Task: estimate the SevenNet-0 (machine-learned potential) result for a Hf dopant on a Ti site in ZrTiSe3Te (Pm, #6) (1 out of 4) (remark: doubtful: it includes the strain energy of another functional's geometry).
Answer: substitution energy -0.58 eV